We ran HSE06 ΔSCF on r2SCAN geometries on an O atom (neighbours Ga at 1.88 Å (which has 4 O), In at 2.04 Å (4 O), In at 2.19 Å (4 O); 3.09 Å from the defect) at an O vacancy (charge +2; the missing O was bonded to 1 In, 1 Ga and 1 Zn; nearest metals In at 2.4 Å, Zn at 2.5 Å, Ga at 3.0 Å, Ga at 3.4 Å and Zn at 3.8 Å) in underdense amorphous InGaZnO4 of density 4.75 g/cm³ (remark: not checked against measurements; a learned potential made the glass; includes a lasting rearrangement of the glass; without the cell's charged background, about 0.2 eV higher per unit of positive charge) and found that its oxygen 1s core-level binding energy minus its mean value in the film without defects is 0.57 eV.